Simulation summary

With RPBE on rescaled r2SCAN geometries, we obtain for a free-standing [110] NW (diameter 1.28 nm) of HfN (Fm-3m, cubic) (36-atom Hf18N18 repeat unit, competing spin configuration, largest moment 0.26 μB, sum of moments 0.33 μB) an E − E_ref per 36-atom cell (ref. = spin state with local moments up to 0.38 μB and a summed moment of 0.35 μB) of 0.070 eV.

Calculations on the etch step (*Ge)GeF3 + HF(g) + NH3(g) → *GeH + GeF4(g) + NH3(g) (HF breaking the last Ge-Ge back bond, with NH3 as the proton's relay; once the site has reacted with 2 HF) on H-Ge(111) surface with each top Ge atom singly terminated (computational cell spanning 1.25 nm² in the surface plane) with r2SCAN+rVV10 (remark: this method missed its lab check on barriers; a higher saddle may lie on the way; a lower path may exist; may include the relief of strain in an etched pit; the saddle covers only a later part of the step; the saddle covers only part of the step) yield an Ea,rev (from adsorbed products) of 0.64 eV.